Simulation summary

W2Mg5CaO12 (P-1) / r²SCAN / ΔHf: -2.77 eV/atom
CuNd2O4 (I4/mmm) / r²SCAN / ΔHf: -2.76 eV/atom
WGeSi (C2/m) / PBEsol / ΔHf: -0.22 eV/atom
BaSrSbVO6 (Pm) / PBE / ΔHf: -2.28 eV/atom
Pb2Si (Imm2) / PET-OMAD-S (machine-learned potential) / ΔHf: 0.40 eV/atom
orthorhombic GeS / optB88-vdW / ΔHf: -0.49 eV/atom [experiment: formation enthalpy -69 kJ/mol (298 K)]
NbTaGeSe (P1) / PBE / ΔHf: -0.43 eV/atom
PdSeS (P2_1/c) / MACE-MPA-0 (machine-learned potential) (remark: doubtful: it relaxed to a cell whose proportions differ from the given one's by over 8%) / ΔHf: -0.28 eV/atom